Calculated properties

monoclinic LiHP2O6 [C2/c]; r²SCAN; average Bader volume per Li atom: 3.2 Å³; average Bader volume per H atom: 1.1 Å³; average Bader volume per P atom: 2.9 Å³; average Bader volume per O atom: 17.2 Å³